First-principles data

When Ga<sub>3</sub>Ni<sub>2</sub>Co (space group P-3m1) is calculated with DFT-r2SCAN, the energy of formation is -0.30 eV per atom.

We ran DFT-r2SCAN on Al<sub>2</sub>ThSi<sub>2</sub> (space group I4/mmm) and found that its energy of formation is -0.34 eV per atom.